First-principles data

α-cristobalite SiO2(101) with 4.9 single silanols per nm², band of the O-H stretch of hydrogen-bonded OH bonded to Si (one mode per cell) at the reacting site before the step Zn-O-H* + HfCl4 → Zn-O-HfCl3* + HCl (earlier: ZnMe2 binds at O-H and loses Me as CH4, then H2O replaces the grafted group's Me with OH, releasing CH4), 1.6 nm² cell
functional: DFT (PBEsol)
mean internuclear distance r of the bonds taking part in the stretch: 1.033 Å

β-Si3N4(0001) with NH2 and NH coverages of 6.0 and 6.0 nm⁻², band of the Si-H stretch of SiH bonded to two Cl and N (one mode per cell) at the reacting site after the step N-H* + SiHCl3 → N-SiHCl2* + HCl, 1.5 nm² surface cell
functional: DFT (PBEsol)
remark: the product may have lower forms
mean internuclear distance r of the bonds taking part in the stretch: 1.488 Å

Si(001)-(2×1):H surface, band of the Ge-B stretch of BH2 bonded to Ge and Si (mixed with the twist of BH2 bonded to Ge and Si; one mode per cell) at the reacting site after the step BH3(g) + H* → BH2* + H2(g) (at a surface Ge atom next to Si), 2.4 nm² surface cell
functional: r²SCAN+rVV10
remark: the product may have lower forms
mean internuclear distance r of the bonds taking part in the stretch: 1.967 Å
Cartesian interatomic force constant along the bond: 13.4 eV/Å²
relative weight of the specified vibration in the band: 41 %

amorphous InGaZnO4 with 6.9 OH/nm², band of the Ga-O stretch of OH bonded to Ga (the higher in wavenumber of 2 such; one mode per cell) at the reacting site before the step O-ZrCl3* + H2O → O-ZrCl2(OH)* + HCl (earlier: ZrCl4 binds at O-H and loses Cl as HCl), 1.2 nm² surface cell
functional: DFT (PBEsol)
remark: one small patch, and a learned potential made the glass; other bonds also changed, which the equation doesn't show
mean internuclear distance r of the bonds taking part in the stretch: 1.786 Å